GeMgNa2O4 (#7) | HSE06 | computed minimum direct band gap 5.26 eV
In2O7V2 (#12) | HSE06 | computed minimum direct band gap 2.27 eV | computed band gap with SOC 2.08 eV
Ga2MgN2 (#166) | HSE06 | computed minimum direct band gap 2.76 eV
stannite Cu2SiTe4Zn | HSEsol | computed minimum direct band gap 1.18 eV | D_calc 5.85 g/cm^3 | decomposition energy ΔEd (compound minus competing phases) -8 meV/atom [measured: band gap 1.47 eV (stannite, 300 K, direct), density 5.77 g/cm³ (stannite, 300 K, X-ray)]
Zn3In2O6 (R3m) | HSE06 | computed minimum direct band gap 2.24 eV | computed band gap with SOC 2.23 eV [measured: Zn3In2O6 (lamellar, wurtzite-type ZnO slabs interspersed with InO3 lamella, R-3m): band gap 2.6 eV]
As2Rb2Si (#72) | HSE06 | computed minimum direct band gap 2.02 eV | D_calc 3.54 g/cm^3 | decomposition energy ΔEd (compound minus competing phases) -104 meV/atom
Al3N4Sc (#8) | HSE06 | computed minimum direct band gap 5.10 eV | D_calc 3.34 g/cm^3 | decomposition energy ΔEd (compound minus competing phases) 156 meV/atom
AgGaMg2Se4 (#31) | HSE06 | computed minimum direct band gap 2.60 eV
Cd2MgTe3 (#44) | HSE06 | computed minimum direct band gap 2.12 eV
BaCrF7 (#14) | HSE06 | computed minimum direct band gap 0.22 eV
GeSe4Zn2 (#121) | HSE06 | computed minimum direct band gap 2.52 eV
Gd2Mo3O12 (#113) | HSE06 | computed minimum direct band gap 5.10 eV | computed band gap with SOC 5.08 eV